The ligand transfer F* + Hhfac → hfac* + HF, which hands hfac to a top Ga atom (originally bonded to 3 N and 3 F) on GaN(0001) with F at three quarters of a monolayer relative to the top Ga layer (A = 1.40 nm² per surface cell) was studied in rev-vdW-DF2//r²SCAN+rVV10 (remark: not checked against measurements; the polar slab has an unscreened field), where its net reaction energy including product desorption, relative to the separated reactants, for the lowest-energy surface form found equals -1.07 eV.

Within r²SCAN, an O atom (bonded to 2 Ga and 1 Zn; 3.67 Å from the defect) at an O vacancy with one H 2.8 Å away (charge -1; as H on metal; the missing O was bonded to 2 Ga and 1 Zn; the metals nearest to the vacant site are Ga at 1.5 Å, Ga at 1.5 Å, Zn at 2.6 Å, Ga at 3.5 Å and Zn at 3.5 Å) in amorphous gallium zinc oxide with an atomic Ga:Zn ratio of 2:1 (remark: not checked against measurements; a learned potential made the glass; metals trap two of the electrons; without the cell's charged background, about 0.2 eV higher per unit of positive charge; with the core hole its sign may differ) is found to have an initial-state O 1s core-level shift (CLS) from the mean O binding energy in the defect-free film of -0.44 eV and a defect-induced initial-state shift in the O 1s binding energy of the same atom of -0.47 eV.

Within r²SCAN, vacancy-mediated magnesium diffusion in zirconium diboride (ZrB2) in #191 (substitutional on the Zr site, paired with a Zr vacancy, chemical potentials limited by the elemental phases or spontaneous vacancy formation, competing compounds neglected) (remark: this method missed its lab check; may not be converged with the cell's size; diffusion in real samples may be far faster) is found to have a Zr-rich activation energy for diffusion via equilibrium vacancies of 10.78 eV and a B-rich activation energy for diffusion via equilibrium vacancies of 7.58 eV.

the reaction Si3H8* → SiH3SiHSiH3* + H* on Si-terminated Mo3Si(110) precovered with 3.0 CO per nm² (lateral cell area: 1.35 nm²) was studied in harmonic transition-state theory on RPBE//rev-vdW-DF2 (remark: it may split as it lands), where its decadic logarithm of the forward rate coefficient in s⁻¹ at 200 °C equals 7.9, its decadic logarithm of the forward rate coefficient in s⁻¹ at 300 °C equals 8.8 and its decadic logarithm of the forward rate coefficient in s⁻¹ at 400 °C equals 9.5.